{"formula": "orthorhombic Hf3TaNi2", "sg": "Fmm2", "case": "neutral Hf antisite on the Ni site, 36-atom supercell, elemental reference states", "xc": "MACE-MPA-0 (machine-learned potential)", "ΔE_f [eV]": 2.4}
{"formula": "tetragonal Ti2Pt2In", "sg": "P4/mbm", "case": "(100) facet, d_slab = 3.7 Å", "xc": "r2SCAN+SOC", "D(E) averaged from about 0.2 eV below to about 0.2 eV above E_F [states/eV per atom]": 1.413}
{"formula": "trigonal Fe7Co2", "sg": "P-3m1", "case": "(10-10) facet, d_slab = 13.7 Å", "xc": "r²SCAN", "surface energy σ [J/m²]": 2.8}
{"formula": "tetragonal HfPd5Cu2", "sg": "I4/mmm", "case": "(100) facet, d_slab = 4.0 Å", "xc": "r²SCAN", "surface energy σ [J/m²]": 1.8}